gas-phase reaction Ru(C2H5)Cp(CO)2 + cyclo[OSiH2OSiH2OSiH2OSiH2] → Ru(OSiH2OSiH2OSiH2OSiH2CH2CH3)Cp(CO)2, second reactant: a molecular model of a siloxane ring of four Si; surface modeled: silica
functional: r²SCAN-D4//ωB97X-D3(BJ)
remark: not checked against measurements; part of the path wasn't followed, so the barrier may be higher
enthalpy of activation at 298 K (singlet pathway, from separated reactants): 243.8 kJ/mol

InGaZnO4 quenched into the amorphous state at 270 K ps⁻¹, In atom (bonded to 5 O; 2.77 Å from the defect) at an O vacancy holding one H (charge +1; as H on metal; the missing O was bonded to 1 In and 2 Zn; nearest metals Zn at 1.8 Å, In at 2.2 Å, Zn at 2.3 Å, In at 2.8 Å and Ga at 3.1 Å)
functional: HSE06 on r²SCAN geometries
remark: such values missed their lab check, which had only other elements; a learned potential made the glass; includes a lasting rearrangement of the glass
¹¹⁵In quadrupolar coupling constant C_Q: 258 MHz

anatase (titania), point defect Cu_Ti, charge 0, spin 3/2, about C2v symmetry, nucleus: O with 2 Ti at 1.92 Å and 1 Cu at 1.97 Å, 1.97 Å from the atom with the most spin
functional: r²SCAN on HSE06 geometries
remark: a lower, rearranged state exists
net unpaired spin inside the atomic Voronoi polyhedron: 0.199 electrons

SiO2 on Si0.5Ge0.5(001) strained to the silicon lattice, Si dangling bond (backed by two Si and one Ge, a model of the Pb1 centre) near the interface, 1.0 Å into the Si0.5Ge0.5 from interface 1, total charge 0, reaction: Si• + H2 → Si-H + H
functional: HISS
remark: one path at one site in one model; the same calculation in HSE06 missed its lab check
energy of the reaction-path starting point relative to the neutral dangling bond and H2 at infinite separation: 0.12 eV
apparent activation energy relative to the separated neutral dangling bond and gas-phase H2: 1.32 eV
energy change from the isolated neutral dangling bond and gaseous H2 to the final state: 1.15 eV
reaction energy at infinite separation of reactants and products: 1.14 eV

bare Cu(111), reaction Ru(EtCp)2 → Ru(EtCp)* + EtCp* (Ru(EtCp)2 = bis(ethylcyclopentadienyl)ruthenium) at a full inhibitor layer of butanethiol (bound by BuSH → C4H9S* + ½ H2; 6.1 per nm²), 1.48 nm² cell
functional: rev-vdW-DF2//r²SCAN+rVV10
remark: not checked against measurements; a surface atom is drawn up, over an unknown barrier; from a constrained structure, not a true saddle; its electronic state is in doubt
apparent activation energy relative to the separated reactants: 4.21 eV
barrier height measured from the adsorbed state: 4.64 eV
ΔE‡ shift of the TS level by the inhibitor (inhibited − uninhibited, best site on each): 4.11 eV

gas-phase dissociation Al(iPr)Cl → Al(iPr) + Cl
functional: r²SCAN-D4//ωB97X-D3(BJ)
remark: not checked against measurements
bond dissociation energy at 0 K: 4.02 eV

H2O on the clean SrO-terminated tetragonal SrTiO3(001) surface, non-dissociative adsorption, θ = 0.83 nm⁻²
functional: r²SCAN+rVV10
remark: the real surface's reconstruction is left out; at best metastable, as a reacted form is lower in r2SCAN+rVV10
ΔE_ads (negative means binding): -1.13 eV

the reaction CH2C(C)O* + O* → CHC(C)O* + OH* on Rh(211)
functional: harmonic transition-state theory on r²SCAN+rVV10//rev-vdW-DF2
remark: the same calculation in rev-vdW-DF2 missed its lab check on barriers; the slab's lower magnetic state isn't used
log10 of the site-normalized forward rate constant in s⁻¹ at unit coverages, 200 °C: -4.4
log10 of the site-normalized forward rate constant in s⁻¹ at unit coverages, 300 °C: -1.4
log10 of the site-normalized forward rate constant in s⁻¹ at unit coverages, 400 °C: 0.7
log10 k_b (s⁻¹ per site, unit coverages) at 300 °C: -2.7

reaction of adsorbed Si3H8 with adsorbed F to give adsorbed SiH3SiH2SiH2 and HF on silicon-terminated IrSi(011) (lattice constants b < a < c)
functional: rev-vdW-DF2
remark: this method missed its lab check
transition-state energy relative to the separately adsorbed reactants: 1.58 eV

CH2 on freestanding 1L-MoS2, non-dissociative adsorption, θ = 0.72 nm⁻²
functional: HSE06-D3//r²SCAN+rVV10
remark: not checked against measurements
ΔE_ads (negative means binding): -1.96 eV

surface reaction HF(ads) → F(ads) + H(ads) on Si-terminated C49-phase TiSi2(021) (a < c < b setting)
functional: RPBE//rev-vdW-DF2
forward barrier E_a,fwd, referenced to the adsorbed reactant: 0.24 eV
transition-state energy relative to the gas-phase reactant: 0.16 eV

elementary step cyclo[CCHCHCHCH]* → cyclo[CCCHCHCH]* + H* on the Al/Ni-terminated NiAl(110) surface
functional: rev-vdW-DF2
remark: this method missed its lab check
forward barrier E_a,fwd, referenced to the adsorbed reactant: 0.70 eV

an O vacancy in amorphous In-Ga-Zn oxide (In:Ga:Zn = 1:1:2), 162-atom sample no. 5
functional: HISS
remark: a learned potential made the glass; not checked against measurements
percolation threshold energy for long-range hopping above the most stable site, charge state +2: 1.44 eV

a-SiN:H with 20 at.% H (Si44N62H26 model), one He atom, lowest-energy interstitial site of one cell, centre 2.11 Å from the nearest pristine host atom, shortest contact with the host He···H 2.13 Å
functional: rev-vdW-DF2 on r²SCAN+rVV10 geometries
remark: not checked against measurements; the glass is a bond-switching model
insertion energy (from the gas phase, negative when bound): 0.07 eV

3C-silicon carbide, point defect Te_C, q = +1, 1 unpaired spin, without phonon-carrier scattering
functional: HSE06 (partly with r²SCAN force constants) + T-matrix and Boltzmann transport
remark: the same calculation in r2SCAN missed its lab check on dopants that give free carriers; the defect's scattering is probably a little low; leaves out scattering by the defect's spin or reorientation; may not be converged in the phonon mesh; rough, as it's largely extrapolated to long waves
phonon thermal conductivity at room temperature and a defect density of 1 × 10²¹ cm⁻³: 55.4 W/(m·K)

amorphous In-Ga-Zn-O (In:Ga:Zn = 1:1:4), O atom (bonded to 3 In and 1 Zn; 3.76 Å from the defect) at interstitial H (charge -1; as a hydroxyl; nearest metals In at 2.4 Å, Zn at 2.5 Å, In at 2.6 Å, Zn at 2.6 Å and Ga at 3.5 Å)
functional: HSE06 on r²SCAN geometries
remark: such values missed their lab check; a learned potential made the glass; it may ionize in a larger cell; metals trap two of the electrons, and in HSE06 such forms are almost never as stable as charge +1
nuclear quadrupole coupling constant C_Q of ¹⁷O: -2.66 MHz

amorphous SiO2 film surface with an areal OH density of 4.1/nm², reaction [C4H7O2]* + MoO2Cl2 → Cl* + [C4H7O2]MoO2Cl at a full inhibitor layer of butanoic acid (bound by nPrCOOH + OH* → C4H7O2* + H2O; 3.4 per nm²), less one molecule per cell,, 1.45 nm² supercell, gas pressure 10 Pa
functional: transition-state theory on HSE06-D3(BJ)//r²SCAN+rVV10
remark: not checked against measurements; from a constrained structure, not a true saddle; one patch of a glass that a learned potential made; the separated products may be too high; the slab has a lower form; with estimated vibrations
log10(net TOF / s⁻¹) at 250 °C, without competing reactions: -8.1
log10(net TOF / s⁻¹) at 400 °C, without competing reactions: -6.5
log10(net TOF / s⁻¹) at 550 °C, without competing reactions: -5.4

SrCu (P63/mmc, #194), r2SCAN-optimized geometry
functional: HSE06 + Boltzmann transport with a constant mean free path
remark: not checked against measurements; without dispersion, so weakly bound layers or chains may lie too far apart
transverse ordinary magnetoresistance Δρ/ρ_0 (three-axis mean, B × mean free path = 100 T·nm): 3.3 %
transverse ordinary magnetoresistance Δρ/ρ_0 (three-axis mean, B × mean free path = 1000 T·nm): 74 %
longitudinal orbital MR ratio [ρ(B) − ρ(0)]/ρ(0) at Bℓ = 100 T nm, three-axis mean: 1.2 %
longitudinal orbital MR ratio [ρ(B) − ρ(0)]/ρ(0) at Bℓ = 1000 T nm, three-axis mean: 23 %

gas-phase reaction ZrCl3(NH2) → ZrCl3 + NH2
functional: r²SCAN-D4//PBE0-D3(BJ)
remark: not checked against measurements
bond strength as the dissociation enthalpy at T = 298 K: 403.1 kJ/mol

H substitutional at the Se site of freestanding single-layer InSe
functional: rev-vdW-DF2
remark: such values missed their lab check
ε(0/+1) − E_v: 0.94 eV
E_c − ε(0/+1): 0.53 eV
charge-state transition energy E(+1/0) on the absolute vacuum scale: -5.22 eV
ε(−1/0) − E_v: 1.25 eV
E_c − ε(−1/0): 0.21 eV
charge-state transition energy E(0/-1) on the absolute vacuum scale: -4.91 eV

α-aluminum, boron hopping between interstitial positions, path: the lowest for long-range travel
functional: r²SCAN
migration energy: 1.01 eV

Br⁺ fragment ion production via e⁻ + PtBr2(CO) → PtBr(CO) + Br⁺ + 2e⁻ in the gas phase
functional: r²SCAN-D4//ωB97X-D3(BJ)
remark: not checked against measurements; includes a large, rough spin-orbit shift
thermodynamic threshold energy at 0 K: 14.28 eV

F–H bond scission in adsorbed HF on Mo(321) with a F precoverage of 10.8 × 10^14 cm⁻², slab cell with a surface area of 1.11 nm²
functional: r²SCAN+rVV10//rev-vdW-DF2
remark: the same calculation in rev-vdW-DF2 missed its lab check on clean surfaces' barriers; the barrier may be too high, as the path starts above the reactants' lowest state
forward barrier E_a,fwd, referenced to the adsorbed reactant: 0.65 eV
E_TS − E(separately adsorbed products): 1.56 eV
transition-state energy relative to the gas-phase reactant: 0.31 eV

isolated neutral K–Mn atom pair, lowest state found, E_int/V_nn, with V_nn the nuclear repulsion energy
functional: scalar-relativistic r²SCAN
remark: not checked against measurements
screening function of the repulsive pair potential at 1.8 Å: 0.00101
screening function of the repulsive pair potential at 2 Å: 0.000656
screening function of the repulsive pair potential at 2.2 Å: 0.000429
screening function of the repulsive pair potential at 2.4 Å: 0.000263
screening function of the repulsive pair potential at 2.6 Å: 0.000144
screening function of the repulsive pair potential at 2.8 Å: 6.64e-05

hydrogenated amorphous Si network (H12Si108) in which 10% of the atoms are H, one HF molecule, one simulation cell's bottleneck, ring of 11 Si atoms, centered 1.46 Å from the closest atom of the pristine glass, closest contact H···H = 1.22 Å
functional: r²SCAN+rVV10
remark: a learned potential made the glass; for the intact gas, which may also react with the glass; a lower path may be missing
diffusion jump length λ: 5.5 Å
maximum net host-atom displacement Δr_max for the jump: 0.6 Å
E_TS − E(shallower site) for that single hop at coarser settings: 0.67 eV
single-jump E_a from the more stable side (coarser settings): 1.19 eV

missing O atom near the interface of amorphous HfO2 with amorphous InGa3Zn2O8, at a depth of 2.0 Å in amorphous HfO2 from interface 1, with 3 Hf and 1 Zn nearest neighbors, E_F = E_VBM of a-InGa3Zn2O8, relative to molecular O2
functional: HISS
remark: one site in one model; not checked against measurements
defect formation energy E_f for q = 0: 6.18 eV

Si(100)-(2×1) surface made up of H–Si–Si–OH dimers with all OH groups on one side of the row, gain peak (mostly the antisymmetric Si-O stretch of O bonded to two Si) in the infrared difference spectrum (after less before, reacting groups only, field normal to the surface, 20 cm-1 line width) of the step O-H* + SiMe3(NMe2) → O-SiMe3* + HNMe2, 1.2 nm² per periodic cell
functional: r²SCAN+rVV10
remark: not checked against measurements; this method's intensities are noisy on Si and Ge, and weak ones by twofold or more; the product may have lower forms
IR intensity gain per cell, expressed as a single line of equal peak height: 230 km/mol

GaN(0001), with OH on three in four of the top Ga atoms and H2O on the rest, after replacing 2.9 OH per nm² by F, removal of one surface atom as GaF3(g), 1.05 nm² cell
functional: RPBE//r²SCAN+rVV10
remark: not checked against measurements; an upper bound; the polar slab has an unscreened field; the starting surface has a lower form
energy cost of removal at the easiest site found, with any ligands abstracted from the surface: 5.57 eV

HF/AcOH-induced Si–O scission in Si(OSiH3)3-OH (a cluster mimicking SiO2) in aqueous medium, 1 M pre-complexed etchant, +3 explicit H2O, associative route
functional: ωB97M-V/SMD//B3LYP-D4
remark: this method missed its lab check
Gibbs free energy barrier at 25 °C (largest rise from the reactants or any preceding minimum): 52.7 kJ/mol
per-bond log10 TST rate (rate in s⁻¹) for 1 M preassociated etchant at T = 25 °C: 3.6

TiO2 (rutile phase, 8-f.u. supercell, 3 Ti replaced with Sn), single SQS, zero stress, space group Imm2, ideal rutile axes with a ≤ b
functional: LDA
remark: not checked against measurements; functionals give different space groups; undoped rutile TiO2 comes out much too soft; includes local shifts around the defects
average polar displacement of Ti along a: 0.046 Å
mean polar off-centring of titanium along the b axis: 0.046 Å
mean polar off-centring of titanium along the c axis: 0.000 Å

gas-phase dissociation Te(SiMe3)Cl⁻ → Te(SiMe3)⁻ + Cl
functional: ωB97M-V//ωB97X-D3(BJ)
remark: not checked against measurements
ΔE_diss(0 K): 2.20 eV

O vacancy holding one H in amorphous In-Zn oxide (In:Zn = 1:2), mean over 5 sites in a 2 In + 2 Zn environment
functional: HSE06
remark: a learned potential made the glass; not checked against measurements; in r2SCAN it would probably ionise first at some sites
lowest activation energy for one-step transfer of H from metal to oxygen forming OH, charge +1: 1.37 eV
easiest single-hop barrier for hydrogen migration among the metal cations, charge state +1: 1.59 eV